Simulation summary

Calculations on pseudomorphic Ta on Mo(100) with rev-vdW-DF2 (remark: the same calculation in r2SCAN+rVV10 missed its lab check on wetting) yield a differential formation energy per atom of monolayer 1, unstrained bulk metal reference (wetting if negative) of -0.32 eV, a ΔE per atom for adding monolayer 2 from unstrained bulk metal of -0.13 eV, a ΔE per atom for adding monolayer 3 from unstrained bulk metal of -0.13 eV, a change in surface free energy from the first ML at 0 K, with the metal chemical potential set to the bulk metal of -0.52 J/m^2, an average energy per atom to desorb the whole first monolayer as free atoms of 8.58 eV and a first-monolayer subsurface energy relative to the surface overlayer, per atom (negative if burial is favoured) of 0.12 eV.